Formula, Symmetry, Theory, Least direct gap by QSGW [eV]
MgZn2Te3, Cc, QSGW, 3.40
TlBiSe2, R-3m, QSGW, 0.72
full-Heusler Sr2AuBi, -, QSGW, 0.93
Pd2P2O7, C2/c, QSGW, 5.09